Calculated properties

Within G0W0 with spin-orbit coupling, Cs2GeF6 (Fm-3m) is found to have a computed band gap Eg of 11.27 eV.
Within G0W0 with spin-orbit coupling, AgMg2InTe4 (I-42m, #121) is found to have a computed band gap Eg of 2.20 eV.